Simulation summary

At the r2SCAN+rVV10 level, one Pb adatom on free-standing monolayer 1T-PtSe2 with one Pt vacancy (where it lands from above) (remark: the atom pulls one of the sheet's from its place) shows a Bader charge of Pb of 0.80 e, a Pb magnetic moment (Hirshfeld) of 0.00 μ_B, a M_tot of 0.0 μ_B and a nearest-neighbor Pb–Se distance of 2.78 Å.